Simulation summary

Mn₂InGa₂ [Cmmm] by LDA (remark: not the ground state) → cell volume per atom 15.0 A^3/atom
Nb₂H [C2/m] by HSEsol → cell volume per atom 12.4 A^3/atom